r2SCAN meta-GGA predicts that Ti3Nb3Si2 in Pmm2 (1 + 1 superlattice) has an average distance d_avg from Nb to the 12 nearest atoms of 2.859 Å.